Calculated properties

Task: estimate the rev-vdW-DF2 on r2SCAN+rVV10 geometries result for one triplet O2 molecule in porous carbon-doped oxide (SiCOH) with a methyl-to-silicon ratio of 2:3 (Si$_{27}$C$_{18}$O$_{45}$H$_{54}$ supercell) (at the bottleneck of one simulation cell, centered 2.79 Å from the nearest atom of the unperturbed glass, shortest guest–host contact O···H 2.81 Å) (remark: not checked against measurements; the glass is a bond-switching model; the search can miss sites where the gas takes an electron or reacts; the top is approximate, as no saddle converged).
Answer: overall permeation barrier along the optimal minimum-energy path (MEP) through the glass, referenced to the isolated gas species -0.13 eV and activation energy for diffusion, from the most stable site to the top of the easiest path through the glass 0.07 eV

Task: estimate the rev-vdW-DF2 on r2SCAN+rVV10 geometries result for one H2 molecule in SiO$_{2}$ glass of ordinary density modelled by the bond-switching method (at the bottleneck of one simulation cell, centered 2.37 Å from the nearest atom of the unperturbed glass, shortest guest–host contact H···O 2.23 Å) (remark: the same calculation in r2SCAN+rVV10 missed its lab check on average over such films; the glass is a bond-switching model; what the saddle joins is unconfirmed).
Answer: overall permeation barrier along the optimal minimum-energy path (MEP) through the glass, referenced to the isolated gas species 0.19 eV and activation energy for diffusion, from the most stable site to the top of the easiest path through the glass 0.30 eV

Q: What does rev-vdW-DF2 on r2SCAN+rVV10 geometries give for one Xe atom in amorphous SiO2 with one OH group to six Si (modelled as Si36O75H6) (at one cell's bottleneck, in a ring of 10 Si and 10 O atoms, centred 1.85 Å from the nearest atom of the undisturbed glass, closest contact Xe to H 2.86 Å) (remark: not checked against measurements; the glass is a bond-switching model)?
A: The overall permeation barrier along the optimal minimum-energy path (MEP) through the glass, referenced to the isolated gas species is 2.62 eV and the activation energy for diffusion, from the most stable site to the top of the easiest path through the glass is 2.62 eV.

Task: estimate the rev-vdW-DF2 on r2SCAN+rVV10 geometries result for one Ne atom in amorphous Si$_{3}$N$_{4}$ network (single-cell bottleneck in a ring containing 6 silicon and 6 nitrogen atoms, center-to-nearest-atom distance 1.69 Å in the pristine glass, closest approach 2.15 Å between Ne and N) (remark: not checked against measurements; a learned potential made the glass; bonds of the glass change; the top is approximate, as no saddle converged).
Answer: overall permeation barrier along the optimal minimum-energy path (MEP) through the glass, referenced to the isolated gas species 4.70 eV and activation energy for diffusion, from the most stable site to the top of the easiest path through the glass 4.40 eV

Q: What does r2SCAN on r2SCAN+rVV10 geometries give for one HF molecule in amorphous silicon oxycarbide with 9% C and no H (modelled as Si42C10O64) (at one cell's bottleneck, in a ring of 8 Si, 2 C and 6 O atoms, centred 1.92 Å from the nearest atom of the undisturbed glass, closest contact H to O 1.54 Å) (remark: not checked against measurements; the glass is a bond-switching model; for the intact gas, which may also react with the glass)?
A: The overall permeation barrier along the optimal minimum-energy path (MEP) through the glass, referenced to the isolated gas species is 1.48 eV and the activation energy for diffusion, from the most stable site to the top of the easiest path through the glass is 1.87 eV.

Q: What does PBE0-D3(BJ) on r2SCAN+rVV10 geometries give for one Xe atom in Si$_{32}$C$_{16}$O$_{48}$H$_{32}$ model of organosilicate glass (SiCOH) in which one bridge in four is CH$_{2}$ (at the bottleneck of one simulation cell, in a ring of 8 Si, 1 C and 7 O atoms, centered 1.81 Å from the nearest atom of the unperturbed glass, shortest contact Xe–H 2.71 Å) (remark: not checked against measurements; the glass is a bond-switching model)?
A: The overall permeation barrier along the optimal minimum-energy path (MEP) through the glass, referenced to the isolated gas species is 1.08 eV and the activation energy for diffusion, from the most stable site to the top of the easiest path through the glass is 1.47 eV.

Task: estimate the rev-vdW-DF2 on r2SCAN+rVV10 geometries result for one H2O molecule in FSG (SiOF) with 7 at.% F (modeled as Si$_{36}$F$_{8}$O$_{68}$) (single-cell bottleneck in a ring containing 11 silicon and 11 oxygen atoms, center-to-nearest-atom distance 1.96 Å in the pristine glass, closest approach 2.30 Å between H and O) (remark: not checked against measurements; the glass is a bond-switching model).
Answer: overall permeation barrier along the optimal minimum-energy path (MEP) through the glass, referenced to the isolated gas species 0.04 eV and activation energy for diffusion, from the most stable site to the top of the easiest path through the glass 0.46 eV

Q: What does PBE0-D3(BJ) on r2SCAN+rVV10 geometries give for one CO molecule in C$_{96}$H$_{54}$ model of a-C:H at 36 at% H (bottleneck of a single cell, C21 ring, center 1.32 Å from nearest unperturbed host atom, min. contact O–H 2.03 Å) (remark: not checked against measurements; the glass is a bond-switching model; for the intact gas, which may also react with the glass)?
A: The overall permeation barrier along the optimal minimum-energy path (MEP) through the glass, referenced to the isolated gas species is 1.16 eV and the activation energy for diffusion, from the most stable site to the top of the easiest path through the glass is 1.52 eV.

Q: What does r2SCAN on r2SCAN+rVV10 geometries give for one Ar atom in methylated silica glass (SiCOH) with equal numbers of methyl groups and Si atoms (simulation cell Si$_{22}$C$_{22}$O$_{33}$H$_{66}$) (at the bottleneck of one simulation cell, centered 1.87 Å from the nearest atom of the unperturbed glass, shortest guest–host contact Ar···H 2.63 Å) (remark: not checked against measurements; the glass is a bond-switching model)?
A: The overall permeation barrier along the optimal minimum-energy path (MEP) through the glass, referenced to the isolated gas species is 0.31 eV and the activation energy for diffusion, from the most stable site to the top of the easiest path through the glass is 0.33 eV.

Q: What does PBE0-D3(BJ) on r2SCAN+rVV10 geometries give for one HF molecule in amorphous Si$_{4}$O$_{5}$N$_{2}$ network (at the bottleneck of one simulation cell, within a ring of 6 Si, 1 N and 5 O, centered 2.11 Å from the nearest atom of the unperturbed glass, shortest contact H···O 1.55 Å) (remark: not checked against measurements; a learned potential made the glass; for the intact gas, which may also react with the glass)?
A: The overall permeation barrier along the optimal minimum-energy path (MEP) through the glass, referenced to the isolated gas species is 0.61 eV and the activation energy for diffusion, from the most stable site to the top of the easiest path through the glass is 1.11 eV.

Q: What does PBE0-D3(BJ) on r2SCAN+rVV10 geometries give for one He atom in a-SiCN:H with 39 at.% H (modeled as Si$_{36}$N$_{22}$C$_{28}$H$_{54}$) (at the bottleneck of one simulation cell, in a ring of 12 Si, 5 C and 7 N atoms, centered 1.76 Å from the nearest atom of the unperturbed glass, shortest contact He–H 1.93 Å) (remark: not checked against measurements; the glass is a bond-switching model)?
A: The overall permeation barrier along the optimal minimum-energy path (MEP) through the glass, referenced to the isolated gas species is 0.37 eV and the activation energy for diffusion, from the most stable site to the top of the easiest path through the glass is 0.41 eV.

Task: estimate the PBE0-D3(BJ) on r2SCAN+rVV10 geometries result for one CH4 molecule in a-SiOCN containing 11 at.% H (Si$_{40}$O$_{40}$N$_{18}$C$_{10}$H$_{14}$ cell) (remark: not checked against measurements; the glass is a bond-switching model).
Answer: median percolation barrier for permeation through 5 glass cells, each measured from the free gas 1.13 eV and median of E$_{TS}$ − E$_{min}$ for diffusion over 5 cells (TS: highest point of the easiest path through the glass, min: lowest-energy site) 1.53 eV

Q: What does r2SCAN+rVV10 give for one HCl molecule in carbon-doped oxide (SiCOH) with one CH3 for every three Si (amorphous Si$_{30}$C$_{10}$O$_{55}$H$_{30}$ model) (at the bottleneck of one simulation cell, centered 1.02 Å from the nearest atom of the unperturbed glass, shortest guest–host contact H···O 1.89 Å) (remark: not checked against measurements; the glass is a bond-switching model)?
A: The overall permeation barrier along the optimal minimum-energy path (MEP) through the glass, referenced to the isolated gas species is 0.44 eV, the activation energy for diffusion, from the most stable site to the top of the easiest path through the glass is 0.90 eV and the permeation-barrier zero-point correction ΔE$_{ZPE}$ is 0.06 eV.

Q: What does rev-vdW-DF2 on r2SCAN+rVV10 geometries give for one H2 molecule in non-crystalline SiC hydrogenated to 42 at.% H (cell formula Si$_{40}$C$_{44}$H$_{60}$) (remark: not checked against measurements; the glass is a bond-switching model)?
A: The median percolation barrier for permeation through 5 glass cells, each measured from the free gas is 0.82 eV and the median of E$_{TS}$ − E$_{min}$ for diffusion over 5 cells (TS: highest point of the easiest path through the glass, min: lowest-energy site) is 0.90 eV.

Task: estimate the r2SCAN on r2SCAN+rVV10 geometries result for one He atom in hydrogenated amorphous silicon nitride (a-SiN:H, 20 at.% H, Si$_{44}$N$_{62}$H$_{26}$ supercell) (at the bottleneck of one cell, in a ring of 9 Si and 9 N atoms, centered 1.5 Å from the nearest atom of the unperturbed glass, shortest contact He–H 1.73 Å) (remark: not checked against measurements; the glass is a bond-switching model).
Answer: overall permeation barrier along the optimal minimum-energy path (MEP) through the glass, referenced to the isolated gas species 0.51 eV and activation energy for diffusion, from the most stable site to the top of the easiest path through the glass 0.44 eV

Task: estimate the PBE0-D3(BJ) on r2SCAN+rVV10 geometries result for one He atom in phosphosilicate glass with one P to eight Si (modelled as Si32P4O74) (at one cell's bottleneck, in a ring of 12 Si, 1 P and 13 O atoms, centred 2.22 Å from the nearest atom of the undisturbed glass, closest contact He to O 2.33 Å) (remark: not checked against measurements; the glass is a bond-switching model).
Answer: overall permeation barrier along the optimal minimum-energy path (MEP) through the glass, referenced to the isolated gas species 0.18 eV and activation energy for diffusion, from the most stable site to the top of the easiest path through the glass 0.23 eV